Computed values

We ran revTPSS on Cu$_3$Co (Imm2) and found that its net moment is 0.33 μB per atom.
We ran revPBE on Fe2Ni (P-3m1) (-0.75% biaxial strain in the (10-10) plane) and found that its theoretical band gap is 0.00 eV.
When Fe$_5$Co$_2$Pt$_2$Ni (P4/mmm) (+2% uniaxial deformation along [110]) is calculated with SevenNet-l3i5 (machine-learned potential) (remark: doubtful: it relaxed to a cell whose proportions differ from the given one's by over 8%), the energy relative to the unstrained cell is 0.776 meV/atom and the uniaxial stress, positive in tension is 1.016 GPa.
When Cs3Cd2CoF9 (Amm2) is calculated with PBE+U, the volume is 18.0 Å³ per atom.
We ran DFT (PBE) on Li$_2$Co$_3$B (P4$_3$32) and found that its energy of formation is 0.00 eV per atom.
When Pd₂Pt₂SeSTe₂ (P3m1, No. 156) (on the lattice of Pd2Ni2SeSTe2) is calculated with revTPSS, the theoretical band gap is 0.00 eV.
We ran PET-OMAD-S (machine-learned potential) on MgBi (P-6m2) (biaxial ε$_∥$ = -1%, (0001) plane) (remark: without LO-TO splitting) and found that its top optical phonon is 207 cm⁻¹.
We ran PBE+D3(BJ) on In$_3$GaSe$_3$S (P3m1) (biaxial ε$_∥$ = +0.5%, (0001) plane) and found that its volume is 27.4 Å³ per atom.
When CdMg$_5$Sb$_4$ (P-42m) is calculated with DFT (PBEsol), the energy of formation is -0.17 eV per atom.
We ran DFT (PBE) on SrPtAs (P6$_3$/mmc) (-1.2% uniaxial deformation along [1-100]) and found that its mean transverse strain is 0.451 %.
We ran rev-vdW-DF2 on Sn$_7$ZnO$_8$ (Cm) (-2% uniaxial deformation along [100]) (remark: doubtful) and found that its hole mass (harmonic mean over directions) is 2.468 m_e.
When Mn$_6$AgZnN$_2$ (P4/mmm) (+3% uniaxial deformation along [110]) is calculated with RPBE, the theoretical band gap is 0.00 eV.